Calculated properties

With r2SCAN+rVV10, we obtain for tetragonal Si$_2$H$_2$S$_3$ (P-42$_1$c, tetragonal) a calculated electronic band gap of 3.58 eV. Calculations on hexagonal La$_3$Ir$_2$PtZn$_3$ (P-62m, hexagonal) with r²SCAN yield a calculated electronic band gap of 0.00 eV. Calculations on tetragonal CsRuRhP$_2$ (I-4m2, tetragonal) with HSE yield a calculated electronic band gap of 0.00 eV. Calculations on rhombohedral Na$_3$Y$_3$IrO$_8$ (R-3m, rhombohedral) with HSE yield a calculated electronic band gap of 1.69 eV. Calculations on monoclinic Pb$_7$V$_4$O$_8$F$_{18}$ (P2$_1$/c, monoclinic) with HSE yield a calculated electronic band gap of 3.70 eV. Calculations on C20H15N3O (P-1) with HSE yield a calculated electronic band gap of 3.74 eV. With HSE, we obtain for Na2Mn2(C2O4)3·2H2O (P21/c) a calculated electronic band gap of 4.06 eV. Calculations on orthorhombic BaMgGa$_3$ (Cmcm, orthorhombic) with r²SCAN yield a calculated electronic band gap of 0.00 eV. Calculations on FeH10C8O12 (P-1) with HSE yield a calculated electronic band gap of 2.84 eV. With HSE, we obtain for orthorhombic Sm$_3$Si$_2$O$_8$Cl (Pnma, orthorhombic) (remark: 4f levels left out) a calculated electronic band gap of 6.08 eV. Calculations on orthorhombic FrNa$_2$BS$_3$ (Pmmn, orthorhombic) with HSE yield a calculated electronic band gap of 3.45 eV. Calculations on orthorhombic Y$_4$AuGe$_8$ (Pmm2, orthorhombic) with r²SCAN yield a calculated electronic band gap of 0.00 eV. Calculations on tetragonal NaSrRuO$_4$ (I4mm, tetragonal) with HSE yield a calculated electronic band gap of 1.91 eV. Calculations on K8HBr3Cl4 (R-3m) with HSE yield a calculated electronic band gap of 4.63 eV. Calculations on tetragonal Cs$_2$MnI$_5$ (P4/mmm, tetragonal) with HSE yield a calculated electronic band gap of 0.00 eV. Calculations on monoclinic BiGaAl$_2$Se$_6$ (C2/c, monoclinic) with HSE yield a calculated electronic band gap of 2.54 eV.